First-principles data

Formula & Symmetry & Theory & Phonon-limited resistivity at 300 K [μΩ cm] \\
\hline
MoTa$_5$N$_6$ & Imm2, No. 44 & DFT-PBEsol & 21 \\